Relaxed structures from a DFT study of interstitial B at the Si core of the basal 30° Shockley partial in SiC (P63mc)

They can include metastable forms and reference structures, such as a clean host or a free molecule. Learned potentials proposed many of the starting structures, and made any amorphous part.

The defect in the perfect supercell (BC448Si448, charge +1), relaxed in r2SCAN:
897
Lattice="18.6574 -20.1532 -1.5388 18.6574 20.1532 1.5388 0 0 12.3107" pbc="T T T"
B 18.762 -19.165 0
Si 17.619 -17.575 0
C 17.762 -15.725 0
Si 15.971 -15.099 0
Si 21.348 -15.098 0
C 15.99 -13.222 0
C 21.332 -13.218 0
Si 14.21 -12.592 0
Si 19.553 -12.593 0
Si 24.884 -12.592 0
C 14.215 -10.701 0
C 19.548 -10.703 0
C 24.879 -10.699 0
Si 10.661 -10.076 0
Si 15.993 -10.078 0
Si 21.326 -10.076 0
Si 26.656 -10.076 0
C 10.662 -8.188 0
C 15.993 -8.191 0
C 21.324 -8.189 0
C 26.654 -8.188 0
Si 7.108 -7.556 0
Si 12.439 -7.558 0
Si 17.77 -7.559 0
Si 23.101 -7.557 0
Si 28.43 -7.558 0
C 7.106 -5.66 0.001
C 12.44 -5.664 0
C 17.77 -5.665 0
C 23.099 -5.663 0
C 28.428 -5.664 0
Si 5.331 -5.036 0
Si 10.664 -5.039 0
Si 15.994 -5.04 0
Si 21.323 -5.039 0
Si 26.651 -5.039 0
Si 31.978 -5.042 0.001
C 10.664 -3.151 0
C 15.994 -3.152 0
C 21.322 -3.151 0
C 26.65 -3.151 0
C 31.978 -3.152 0.001
C 5.33 -3.145 0.001
Si 3.558 -2.51 -0.004
Si 8.889 -2.519 0
Si 14.218 -2.52 0
Si 19.546 -2.52 0
Si 24.873 -2.519 0
Si 30.2 -2.521 0.001
C 35.486 -0.666 -0.034
C 3.574 -0.616 -0.009
C 8.891 -0.624 0
C 14.219 -0.626 0
C 19.546 -0.625 0
C 24.873 -0.625 0
C 30.202 -0.626 0.001
Si 10.67 0 0
Si 15.995 -0.002 0
Si 21.322 -0.001 0
Si 26.648 -0.001 0
Si 31.978 -0.005 0.006
C 18.736 -18.291 1.461
Si 20.507 -17.605 1.545
C 15.095 -15.737 1.54
C 20.453 -15.725 1.534
Si 18.671 -15.112 1.539
C 13.325 -13.226 1.539
C 18.661 -13.231 1.538
C 23.995 -13.222 1.54
Si 16.882 -12.595 1.54
Si 22.22 -12.589 1.541
C 11.55 -10.701 1.539
C 16.883 -10.704 1.539
C 22.214 -10.699 1.54
Si 13.327 -10.077 1.54
Si 18.659 -10.077 1.539
Si 23.992 -10.075 1.539
C 7.996 -8.186 1.539
C 13.328 -8.19 1.539
C 18.659 -8.191 1.539
C 23.989 -8.188 1.539
C 29.318 -8.189 1.539
Si 9.774 -7.557 1.539
Si 15.105 -7.559 1.539
Si 20.435 -7.558 1.539
Si 25.765 -7.557 1.539
C 9.773 -5.662 1.539
C 15.105 -5.665 1.539
C 20.435 -5.664 1.539
C 25.764 -5.663 1.539
C 31.093 -5.665 1.539
Si 7.998 -5.038 1.539
Si 13.329 -5.04 1.539
Si 18.658 -5.04 1.539
Si 23.987 -5.039 1.539
Si 29.315 -5.041 1.539
C 13.329 -3.152 1.539
C 18.658 -3.152 1.539
C 23.986 -3.151 1.539
C 29.314 -3.152 1.539
C 7.998 -3.148 1.539
Si 6.224 -2.516 1.539
Si 11.554 -2.52 1.539
Si 16.882 -2.52 1.539
Si 22.21 -2.519 1.539
Si 27.537 -2.52 1.539
Si 32.863 -2.512 1.539
C 6.228 -0.62 1.539
C 11.555 -0.625 1.539
C 16.882 -0.626 1.539
C 22.21 -0.625 1.539
C 27.537 -0.625 1.539
C 32.888 -0.617 1.539
C 0.921 -0.505 1.539
Si 2.743 0.024 1.539
Si 8.009 0.002 1.539
Si 13.332 -0.001 1.539
Si 18.659 -0.001 1.539
Si 23.985 -0.001 1.539
Si 29.311 -0.003 1.539
Si 34.698 0.02 1.539
C 2.724 1.91 1.539
C 8.009 1.89 1.539
C 13.332 1.887 1.539
C 18.659 1.888 1.539
C 23.986 1.888 1.539
C 29.309 1.887 1.539
C 34.572 1.906 1.539
Si 4.493 2.537 1.539
Si 9.786 2.52 1.539
Si 15.109 2.519 1.539
Si 20.435 2.519 1.539
Si 25.761 2.52 1.539
Si 31.079 2.519 1.539
C 4.464 4.425 1.539
C 9.781 4.415 1.539
C 15.108 4.413 1.539
C 20.436 4.415 1.539
C 25.764 4.415 1.539
C 31.091 4.413 1.539
Si 8.008 5.041 1.539
Si 13.332 5.037 1.539
Si 18.659 5.038 1.539
Si 23.987 5.039 1.539
Si 29.312 5.039 1.539
C 8.002 6.928 1.539
C 13.33 6.926 1.539
C 18.659 6.927 1.539
C 23.988 6.928 1.539
C 29.317 6.927 1.539
Si 11.554 7.557 1.539
Si 16.883 7.557 1.539
Si 22.211 7.559 1.539
Si 27.54 7.559 1.539
C 11.551 9.451 1.539
C 16.882 9.453 1.539
C 22.211 9.455 1.539
C 27.542 9.454 1.539
Si 13.327 10.073 1.539
Si 18.658 10.075 1.539
Si 23.988 10.079 1.54
C 13.325 11.963 1.539
C 18.657 11.967 1.539
C 23.987 11.97 1.54
Si 15.101 12.59 1.539
Si 20.434 12.598 1.54
C 15.099 14.485 1.538
C 20.431 14.5 1.539
Si 18.654 15.113 1.54
C 18.646 17.02 1.538
Si 16.848 17.603 1.527
Si 17.757 -17.658 3.055
C 17.778 -15.767 3.06
Si 15.991 -15.12 3.075
Si 21.338 -15.107 3.081
C 15.997 -13.234 3.077
C 21.329 -13.225 3.079
Si 14.215 -12.598 3.078
Si 19.551 -12.596 3.079
Si 24.884 -12.592 3.079
C 14.217 -10.705 3.078
C 19.548 -10.705 3.078
C 24.879 -10.7 3.078
Si 10.661 -10.077 3.078
Si 15.993 -10.079 3.078
Si 21.325 -10.076 3.079
Si 26.656 -10.076 3.078
C 10.662 -8.188 3.078
C 15.993 -8.192 3.078
C 21.323 -8.19 3.078
C 26.654 -8.188 3.078
Si 7.108 -7.556 3.077
Si 12.439 -7.558 3.078
Si 17.77 -7.559 3.078
Si 23.1 -7.557 3.078
Si 28.43 -7.558 3.078
C 7.106 -5.66 3.077
C 12.439 -5.664 3.078
C 17.77 -5.665 3.078
C 23.099 -5.664 3.078
C 28.428 -5.664 3.078
Si 5.331 -5.036 3.078
Si 10.664 -5.039 3.078
Si 15.994 -5.04 3.078
Si 21.323 -5.039 3.078
Si 26.651 -5.04 3.078
Si 31.978 -5.042 3.077
C 10.664 -3.151 3.078
C 15.994 -3.152 3.078
C 21.322 -3.151 3.078
C 26.65 -3.151 3.078
C 31.978 -3.152 3.077
C 5.33 -3.145 3.077
Si 3.558 -2.51 3.081
Si 8.889 -2.519 3.078
Si 14.218 -2.52 3.078
Si 19.546 -2.52 3.078
Si 24.873 -2.52 3.078
Si 30.2 -2.521 3.077
C 35.486 -0.666 3.112
C 3.574 -0.616 3.087
C 8.891 -0.624 3.078
C 14.219 -0.626 3.078
C 19.546 -0.625 3.078
C 24.873 -0.625 3.078
C 30.202 -0.626 3.077
Si 5.355 0.007 3.084
Si 10.67 0 3.078
Si 15.995 -0.002 3.078
Si 21.322 -0.001 3.078
Si 26.648 -0.001 3.078
Si 31.978 -0.005 3.072
C 5.355 1.894 3.082
C 10.67 1.888 3.078
C 15.996 1.887 3.078
C 21.323 1.888 3.078
C 26.649 1.888 3.078
C 31.96 1.885 3.083
Si 7.13 2.524 3.081
Si 12.446 2.519 3.078
Si 17.772 2.519 3.078
Si 23.098 2.52 3.078
Si 28.422 2.519 3.079
Si 33.715 2.527 3.085
C 7.12 4.417 3.079
C 12.444 4.414 3.078
C 17.772 4.414 3.078
C 23.1 4.415 3.078
C 28.427 4.414 3.078
Si 5.348 5.046 3.08
Si 10.669 5.038 3.078
Si 15.996 5.037 3.078
Si 21.323 5.038 3.078
Si 26.65 5.039 3.078
Si 31.973 5.041 3.079
C 10.665 6.927 3.078
C 15.995 6.926 3.078
C 21.324 6.928 3.078
C 26.653 6.928 3.078
Si 8.89 7.559 3.078
Si 14.218 7.556 3.078
Si 19.547 7.558 3.078
Si 24.875 7.559 3.078
Si 30.204 7.559 3.078
C 8.886 9.453 3.078
C 14.217 9.452 3.078
C 19.547 9.454 3.078
C 24.876 9.455 3.078
Si 10.663 10.075 3.078
Si 15.993 10.074 3.078
Si 21.323 10.078 3.078
Si 26.653 10.078 3.078
C 15.992 11.964 3.078
C 21.321 11.97 3.078
Si 12.437 12.593 3.078
Si 17.768 12.594 3.078
Si 23.097 12.602 3.078
C 17.766 14.494 3.078
C 23.091 14.505 3.078
Si 15.982 15.103 3.078
Si 21.313 15.128 3.078
C 15.98 16.993 3.078
C 21.301 17.043 3.078
Si 19.517 17.65 3.078
C 18.662 -18.276 4.595
Si 20.446 -17.633 4.613
C 15.107 -15.745 4.615
C 20.441 -15.743 4.614
Si 18.664 -15.127 4.613
C 13.328 -13.23 4.616
C 18.658 -13.239 4.613
C 23.993 -13.226 4.617
Si 16.882 -12.6 4.617
Si 22.218 -12.593 4.618
C 11.551 -10.702 4.616
C 16.882 -10.707 4.616
C 22.214 -10.701 4.617
Si 13.328 -10.079 4.617
Si 18.659 -10.08 4.617
Si 23.991 -10.076 4.617
C 7.996 -8.187 4.616
C 13.328 -8.191 4.617
C 18.658 -8.192 4.617
C 23.988 -8.189 4.617
C 29.318 -8.189 4.617
Si 9.774 -7.557 4.617
Si 15.105 -7.559 4.617
Si 20.435 -7.558 4.617
Si 25.765 -7.557 4.617
C 9.774 -5.663 4.616
C 15.105 -5.665 4.617
C 20.434 -5.665 4.617
C 25.764 -5.663 4.617
C 31.093 -5.665 4.616
Si 7.998 -5.039 4.616
Si 13.329 -5.04 4.617
Si 18.658 -5.04 4.617
Si 23.987 -5.039 4.617
Si 29.315 -5.041 4.617
C 13.329 -3.152 4.617
C 18.658 -3.152 4.617
C 23.986 -3.151 4.616
C 29.314 -3.152 4.617
C 7.998 -3.15 4.616
Si 6.225 -2.518 4.617
Si 11.554 -2.52 4.617
Si 16.882 -2.52 4.617
Si 22.21 -2.52 4.616
Si 27.536 -2.52 4.616
Si 32.857 -2.528 4.62
C 0.9 -0.636 4.634
C 6.231 -0.623 4.62
C 11.555 -0.625 4.617
C 16.882 -0.626 4.617
C 22.21 -0.625 4.617
C 27.537 -0.625 4.616
C 32.851 -0.631 4.623
Si 2.683 0.005 4.618
Si 8.009 0.001 4.619
Si 13.332 -0.001 4.617
Si 18.659 -0.001 4.617
Si 23.985 -0.001 4.616
Si 29.311 -0.002 4.616
Si 34.614 -0.016 4.636
C 2.691 1.889 4.622
C 8.009 1.889 4.619
C 13.333 1.887 4.617
C 18.659 1.888 4.617
C 23.986 1.888 4.617
C 29.309 1.887 4.619
C 34.64 1.876 4.604
Si 4.47 2.523 4.621
Si 9.786 2.52 4.618
Si 15.109 2.519 4.617
Si 20.435 2.519 4.617
Si 25.761 2.52 4.617
Si 31.08 2.518 4.621
C 4.453 4.416 4.617
C 9.781 4.414 4.617
C 15.108 4.413 4.617
C 20.436 4.415 4.617
C 25.764 4.415 4.617
C 31.092 4.412 4.618
Si 8.007 5.04 4.618
Si 13.332 5.037 4.617
Si 18.659 5.038 4.617
Si 23.987 5.039 4.617
Si 29.313 5.039 4.618
C 8.002 6.928 4.617
C 13.33 6.926 4.617
C 18.659 6.927 4.617
C 23.988 6.928 4.617
C 29.318 6.926 4.617
Si 11.554 7.557 4.617
Si 16.883 7.557 4.617
Si 22.211 7.559 4.616
Si 27.54 7.559 4.617
C 11.551 9.451 4.617
C 16.882 9.453 4.617
C 22.211 9.455 4.616
C 27.542 9.453 4.617
Si 13.328 10.073 4.617
Si 18.658 10.075 4.617
Si 23.988 10.079 4.616
C 13.326 11.963 4.617
C 18.657 11.968 4.616
C 23.987 11.97 4.615
Si 15.101 12.59 4.617
Si 20.434 12.598 4.616
C 15.099 14.485 4.617
C 20.431 14.5 4.616
Si 18.654 15.113 4.615
C 18.646 17.02 4.618
Si 16.848 17.603 4.628
Si 18.567 20.057 4.712
Si 17.766 -17.638 6.155
C 17.773 -15.749 6.155
Si 15.993 -15.118 6.155
Si 21.331 -15.116 6.155
C 15.995 -13.233 6.155
C 21.326 -13.23 6.155
Si 14.216 -12.598 6.155
Si 19.548 -12.603 6.155
Si 24.883 -12.593 6.155
C 14.217 -10.705 6.155
C 19.547 -10.709 6.155
C 24.879 -10.7 6.155
Si 10.662 -10.077 6.155
Si 15.993 -10.08 6.155
Si 21.324 -10.078 6.155
Si 26.656 -10.076 6.155
C 10.662 -8.189 6.155
C 15.994 -8.192 6.155
C 21.323 -8.191 6.155
C 26.653 -8.189 6.155
Si 7.109 -7.557 6.155
Si 12.44 -7.559 6.155
Si 17.77 -7.559 6.155
Si 23.1 -7.558 6.155
Si 28.429 -7.559 6.155
C 7.108 -5.661 6.155
C 12.44 -5.664 6.155
C 17.77 -5.665 6.155
C 23.099 -5.664 6.155
C 28.428 -5.664 6.155
Si 5.333 -5.039 6.156
Si 10.664 -5.04 6.155
Si 15.994 -5.041 6.155
Si 21.322 -5.04 6.155
Si 26.651 -5.04 6.155
Si 31.978 -5.045 6.157
C 10.664 -3.151 6.155
C 15.994 -3.152 6.155
C 21.322 -3.151 6.155
C 26.65 -3.151 6.155
C 31.976 -3.156 6.158
C 5.333 -3.148 6.155
Si 3.559 -2.519 6.157
Si 8.89 -2.519 6.155
Si 14.218 -2.52 6.155
Si 19.546 -2.52 6.155
Si 24.873 -2.519 6.155
Si 30.198 -2.522 6.156
C 3.559 -0.623 6.156
C 8.892 -0.625 6.157
C 14.219 -0.626 6.155
C 19.546 -0.625 6.155
C 24.873 -0.625 6.155
C 30.197 -0.626 6.157
C 35.533 -0.632 6.158
Si 5.342 0.001 6.157
Si 10.67 -0.001 6.156
Si 15.995 -0.002 6.155
Si 21.322 -0.001 6.155
Si 26.647 -0.001 6.155
Si 31.968 -0.004 6.159
C 5.344 1.889 6.159
C 10.671 1.888 6.156
C 15.996 1.887 6.155
C 21.322 1.888 6.155
C 26.648 1.888 6.156
C 31.98 1.886 6.156
Si 7.123 2.521 6.158
Si 12.447 2.519 6.156
Si 17.772 2.519 6.155
Si 23.098 2.52 6.155
Si 28.422 2.519 6.157
Si 33.755 2.517 6.157
C 7.116 4.415 6.156
C 12.444 4.413 6.156
C 17.772 4.414 6.155
C 23.1 4.415 6.155
C 28.428 4.414 6.156
Si 5.342 5.041 6.157
Si 10.669 5.038 6.156
Si 15.996 5.037 6.155
Si 21.323 5.038 6.155
Si 26.65 5.039 6.156
Si 31.982 5.037 6.155
C 10.666 6.926 6.156
C 15.995 6.926 6.155
C 21.324 6.928 6.155
C 26.653 6.928 6.156
Si 8.89 7.559 6.156
Si 14.218 7.556 6.155
Si 19.547 7.558 6.155
Si 24.876 7.559 6.155
Si 30.206 7.557 6.155
C 8.887 9.453 6.156
C 14.217 9.451 6.155
C 19.547 9.454 6.155
C 24.876 9.455 6.155
Si 10.663 10.075 6.155
Si 15.993 10.073 6.155
Si 21.323 10.077 6.155
Si 26.653 10.077 6.155
C 15.992 11.964 6.156
C 21.322 11.969 6.154
Si 12.437 12.593 6.155
Si 17.768 12.593 6.155
Si 23.1 12.597 6.155
C 17.766 14.493 6.154
C 23.1 14.494 6.155
Si 15.983 15.1 6.16
Si 21.325 15.113 6.157
C 15.978 16.985 6.165
C 21.324 17.006 6.155
Si 19.549 17.618 6.167
C 18.662 -18.276 7.715
Si 20.446 -17.633 7.698
C 15.107 -15.745 7.696
C 20.441 -15.743 7.697
Si 18.664 -15.127 7.698
C 13.328 -13.23 7.694
C 18.658 -13.239 7.698
C 23.993 -13.226 7.693
Si 16.882 -12.6 7.694
Si 22.218 -12.593 7.692
C 11.551 -10.702 7.694
C 16.882 -10.707 7.694
C 22.214 -10.701 7.693
Si 13.328 -10.079 7.694
Si 18.659 -10.08 7.694
Si 23.991 -10.076 7.694
C 7.996 -8.187 7.694
C 13.328 -8.191 7.694
C 18.658 -8.192 7.694
C 23.988 -8.189 7.694
C 29.318 -8.19 7.694
Si 9.774 -7.558 7.694
Si 15.105 -7.559 7.694
Si 20.435 -7.558 7.694
Si 25.765 -7.557 7.694
C 9.774 -5.663 7.694
C 15.105 -5.665 7.694
C 20.434 -5.665 7.694
C 25.764 -5.663 7.694
C 31.091 -5.667 7.694
Si 7.999 -5.039 7.694
Si 13.329 -5.04 7.694
Si 18.658 -5.04 7.694
Si 23.987 -5.039 7.694
Si 29.314 -5.042 7.694
C 13.329 -3.152 7.694
C 18.658 -3.152 7.694
C 23.986 -3.151 7.694
C 29.312 -3.152 7.694
C 7.999 -3.15 7.694
Si 6.225 -2.519 7.694
Si 11.554 -2.52 7.694
Si 16.882 -2.52 7.694
Si 22.21 -2.52 7.694
Si 27.535 -2.52 7.694
Si 32.863 -2.525 7.694
C 0.891 -0.629 7.694
C 6.226 -0.624 7.694
C 11.556 -0.626 7.694
C 16.882 -0.626 7.694
C 22.21 -0.625 7.694
C 27.535 -0.625 7.694
C 32.865 -0.628 7.694
Si 2.672 -0.001 7.694
Si 8.007 0 7.694
Si 13.333 -0.002 7.694
Si 18.659 -0.001 7.694
Si 23.985 -0.001 7.694
Si 29.307 -0.001 7.694
Si 34.639 -0.009 7.694
C 2.668 1.887 7.694
C 8.008 1.888 7.694
C 13.333 1.887 7.694
C 18.659 1.888 7.694
C 23.985 1.888 7.694
C 29.315 1.888 7.694
C 34.65 1.881 7.694
Si 4.453 2.521 7.694
Si 9.785 2.519 7.694
Si 15.109 2.519 7.694
Si 20.435 2.519 7.694
Si 25.76 2.52 7.694
Si 31.09 2.519 7.694
C 4.449 4.414 7.694
C 9.78 4.414 7.694
C 15.108 4.413 7.694
C 20.436 4.415 7.694
C 25.763 4.415 7.694
C 31.096 4.412 7.694
Si 8.006 5.04 7.694
Si 13.332 5.037 7.694
Si 18.66 5.037 7.694
Si 23.986 5.039 7.694
Si 29.316 5.038 7.694
C 8.001 6.927 7.694
C 13.33 6.926 7.694
C 18.659 6.927 7.694
C 23.988 6.928 7.694
C 29.319 6.926 7.694
Si 11.554 7.557 7.694
Si 16.883 7.556 7.694
Si 22.211 7.559 7.694
Si 27.541 7.558 7.694
C 11.551 9.451 7.694
C 16.882 9.451 7.694
C 22.211 9.455 7.694
C 27.542 9.453 7.694
Si 13.327 10.073 7.694
Si 18.658 10.075 7.694
Si 23.988 10.077 7.694
C 13.325 11.962 7.694
C 18.657 11.966 7.694
C 23.988 11.967 7.694
Si 15.101 12.588 7.696
Si 20.434 12.595 7.694
C 15.098 14.482 7.697
C 20.433 14.492 7.694
Si 18.655 15.106 7.696
C 18.653 16.998 7.696
Si 16.872 17.622 7.696
Si 18.652 20.143 7.706
Si 15.991 -15.12 9.236
Si 21.338 -15.107 9.23
C 15.997 -13.234 9.234
C 21.329 -13.225 9.232
Si 14.215 -12.598 9.233
Si 19.551 -12.596 9.232
Si 24.884 -12.592 9.231
C 14.217 -10.705 9.233
C 19.548 -10.705 9.233
C 24.879 -10.7 9.232
Si 10.661 -10.077 9.233
Si 15.993 -10.079 9.233
Si 21.325 -10.076 9.232
Si 26.656 -10.076 9.233
C 10.662 -8.189 9.233
C 15.993 -8.192 9.233
C 21.323 -8.19 9.233
C 26.653 -8.189 9.233
Si 7.109 -7.557 9.233
Si 12.439 -7.558 9.233
Si 17.77 -7.559 9.233
Si 23.1 -7.557 9.233
Si 28.43 -7.559 9.233
C 7.108 -5.661 9.233
C 12.44 -5.664 9.233
C 17.77 -5.665 9.233
C 23.099 -5.664 9.233
C 28.428 -5.664 9.233
Si 5.333 -5.039 9.233
Si 10.664 -5.04 9.233
Si 15.994 -5.04 9.233
Si 21.323 -5.039 9.233
Si 26.651 -5.04 9.233
Si 31.978 -5.045 9.232
C 10.664 -3.151 9.233
C 15.994 -3.152 9.233
C 21.322 -3.151 9.233
C 26.65 -3.151 9.233
C 31.976 -3.156 9.231
C 5.333 -3.148 9.233
Si 3.559 -2.519 9.231
Si 8.89 -2.519 9.233
Si 14.218 -2.52 9.233
Si 19.546 -2.52 9.233
Si 24.873 -2.519 9.233
Si 30.198 -2.522 9.232
C 3.559 -0.623 9.232
C 8.892 -0.625 9.232
C 14.219 -0.626 9.233
C 19.546 -0.625 9.233
C 24.873 -0.625 9.233
C 30.197 -0.626 9.231
C 35.533 -0.632 9.231
Si 5.342 0.001 9.231
Si 10.67 -0.001 9.232
Si 15.995 -0.002 9.233
Si 21.322 -0.001 9.233
Si 26.647 -0.001 9.233
Si 31.968 -0.004 9.229
C 5.344 1.889 9.229
C 10.671 1.888 9.232
C 15.996 1.887 9.233
C 21.322 1.888 9.233
C 26.648 1.888 9.232
C 31.98 1.886 9.233
Si 7.123 2.521 9.231
Si 12.447 2.519 9.233
Si 17.772 2.519 9.233
Si 23.098 2.52 9.233
Si 28.422 2.519 9.232
Si 33.755 2.517 9.231
C 7.116 4.415 9.232
C 12.444 4.413 9.233
C 17.772 4.414 9.233
C 23.1 4.415 9.233
C 28.428 4.414 9.232
Si 5.342 5.041 9.231
Si 10.669 5.038 9.233
Si 15.996 5.037 9.233
Si 21.323 5.038 9.233
Si 26.65 5.039 9.233
Si 31.982 5.037 9.233
C 10.666 6.926 9.233
C 15.995 6.926 9.233
C 21.324 6.928 9.233
C 26.653 6.928 9.233
Si 8.89 7.559 9.233
Si 14.218 7.556 9.233
Si 19.547 7.557 9.233
Si 24.876 7.559 9.233
Si 30.206 7.557 9.233
C 8.886 9.452 9.233
C 14.216 9.451 9.233
C 19.546 9.454 9.233
C 24.877 9.454 9.233
Si 10.663 10.075 9.233
Si 15.993 10.072 9.233
Si 21.323 10.076 9.233
Si 26.653 10.077 9.233
C 15.992 11.961 9.233
C 21.323 11.967 9.233
Si 12.436 12.592 9.233
Si 17.767 12.591 9.233
Si 23.1 12.596 9.233
C 17.765 14.487 9.233
C 23.1 14.492 9.233
Si 15.986 15.105 9.233
Si 21.324 15.112 9.233
C 15.985 16.996 9.233
C 21.323 17.004 9.233
Si 19.547 17.626 9.233
Si 17.757 -17.658 9.255
C 17.778 -15.767 9.25
C 18.736 -18.291 10.849
Si 20.507 -17.605 10.765
C 15.095 -15.737 10.77
C 20.453 -15.725 10.776
Si 18.671 -15.112 10.771
C 13.325 -13.226 10.772
C 18.661 -13.231 10.773
C 23.995 -13.222 10.77
Si 16.882 -12.595 10.771
Si 22.22 -12.589 10.77
C 11.55 -10.701 10.772
C 16.883 -10.704 10.772
C 22.214 -10.699 10.771
Si 13.327 -10.077 10.771
Si 18.659 -10.077 10.771
Si 23.992 -10.075 10.771
C 7.996 -8.187 10.772
C 13.328 -8.19 10.772
C 18.659 -8.191 10.772
C 23.989 -8.188 10.772
C 29.318 -8.189 10.772
Si 9.774 -7.557 10.772
Si 15.105 -7.559 10.772
Si 20.435 -7.558 10.772
Si 25.765 -7.557 10.772
C 9.774 -5.662 10.772
C 15.105 -5.665 10.772
C 20.435 -5.664 10.772
C 25.764 -5.663 10.772
C 31.093 -5.665 10.772
Si 7.998 -5.039 10.772
Si 13.329 -5.04 10.772
Si 18.658 -5.04 10.772
Si 23.987 -5.039 10.772
Si 29.315 -5.041 10.772
C 13.329 -3.152 10.772
C 18.658 -3.152 10.772
C 23.986 -3.151 10.772
C 29.314 -3.152 10.772
C 7.998 -3.15 10.772
Si 6.225 -2.518 10.771
Si 11.554 -2.52 10.772
Si 16.882 -2.52 10.772
Si 22.21 -2.519 10.772
Si 27.536 -2.52 10.772
Si 32.857 -2.528 10.768
C 0.9 -0.636 10.754
C 6.231 -0.623 10.768
C 11.555 -0.625 10.772
C 16.882 -0.626 10.772
C 22.21 -0.625 10.772
C 27.537 -0.625 10.772
C 32.851 -0.631 10.765
Si 2.683 0.005 10.77
Si 8.009 0.001 10.77
Si 13.332 -0.001 10.772
Si 18.659 -0.001 10.772
Si 23.985 -0.001 10.772
Si 29.311 -0.002 10.773
Si 34.614 -0.016 10.752
C 2.691 1.889 10.766
C 8.009 1.889 10.769
C 13.333 1.887 10.772
C 18.659 1.888 10.772
C 23.986 1.888 10.772
C 29.309 1.887 10.769
C 34.64 1.876 10.785
Si 4.47 2.523 10.767
Si 9.786 2.52 10.77
Si 15.109 2.519 10.772
Si 20.435 2.519 10.772
Si 25.761 2.52 10.771
Si 31.08 2.518 10.767
C 4.453 4.416 10.772
C 9.781 4.414 10.771
C 15.108 4.413 10.772
C 20.436 4.415 10.772
C 25.764 4.415 10.772
C 31.092 4.412 10.77
Si 8.007 5.04 10.77
Si 13.332 5.037 10.772
Si 18.66 5.037 10.772
Si 23.987 5.039 10.772
Si 29.313 5.039 10.771
C 8.002 6.928 10.771
C 13.33 6.926 10.772
C 18.659 6.927 10.772
C 23.988 6.928 10.772
C 29.318 6.926 10.772
Si 11.554 7.557 10.772
Si 16.883 7.556 10.772
Si 22.211 7.559 10.772
Si 27.54 7.559 10.772
C 11.551 9.451 10.772
C 16.882 9.451 10.772
C 22.211 9.455 10.772
C 27.542 9.453 10.772
Si 13.327 10.073 10.772
Si 18.658 10.075 10.772
Si 23.988 10.077 10.772
C 13.325 11.962 10.772
C 18.657 11.966 10.772
C 23.988 11.967 10.772
Si 15.101 12.588 10.771
Si 20.434 12.595 10.772
C 15.098 14.482 10.769
C 20.433 14.492 10.772
Si 18.655 15.106 10.77
C 18.653 16.998 10.77
Si 16.872 17.622 10.77
Si 18.652 20.143 10.76
Si 5.355 0.007 12.305
C 5.355 1.894 12.307
C 10.67 1.888 12.31
C 15.996 1.887 12.311
C 21.323 1.888 12.311
C 26.649 1.888 12.31
C 31.96 1.885 12.305
Si 7.13 2.524 12.308
Si 12.446 2.519 12.311
Si 17.772 2.519 12.311
Si 23.098 2.52 12.311
Si 28.422 2.519 12.31
Si 33.715 2.527 12.303
C 7.12 4.417 12.309
C 12.444 4.414 12.311
C 17.772 4.414 12.311
C 23.1 4.415 12.311
C 28.427 4.414 12.31
Si 5.348 5.046 12.308
Si 10.669 5.038 12.31
Si 15.996 5.037 12.311
Si 21.323 5.038 12.311
Si 26.65 5.039 12.311
Si 31.973 5.041 12.309
C 10.666 6.927 12.311
C 15.995 6.926 12.311
C 21.324 6.928 12.311
C 26.653 6.928 12.311
Si 8.89 7.559 12.31
Si 14.218 7.556 12.311
Si 19.547 7.558 12.311
Si 24.875 7.559 12.311
Si 30.204 7.559 12.31
C 8.886 9.453 12.31
C 14.216 9.451 12.311
C 19.547 9.454 12.311
C 24.876 9.455 12.311
Si 10.663 10.075 12.311
Si 15.993 10.073 12.311
Si 21.323 10.077 12.311
Si 26.653 10.077 12.311
C 15.992 11.964 12.31
C 21.322 11.969 12.312
Si 12.437 12.593 12.311
Si 17.768 12.593 12.311
Si 23.1 12.597 12.311
C 17.766 14.493 12.312
C 23.1 14.494 12.311
Si 15.983 15.1 12.306
Si 21.325 15.113 12.309
C 15.978 16.985 12.301
C 21.324 17.006 12.31
Si 19.549 17.618 12.299
Si 18.567 20.057 13.754
